Simulation summary

NaPrSe2O8 (P-1) by DFT (r2SCAN) => electron effective mass me* at 13° to [110] 0.56 m_0, electron effective mass me* at 13° from c 0.62 m_0, electron effective mass me* at 15° to [1−10] 0.65 m_0
YCo2CmO6 (Pmc2_1) by r2SCAN+U => electron effective mass along a 0.67 m_0, effective electron mass in the b direction 2.0 m_0, me*[001] 2.1 m_0
C14H17FN2O2S (P21) by r2SCAN+rVV10 => effective electron mass in the b direction 3.6 m_0, electron effective mass along a 7.2 m_0
NpPb2Na3S6 (C2/m) by DFT (r2SCAN) => effective mass mn* for electrons 8° away from the a axis 2.3 m_0, electron effective mass along a direction 8° from the reciprocal axis c* 10 m_0, effective electron mass in the b direction 16 m_0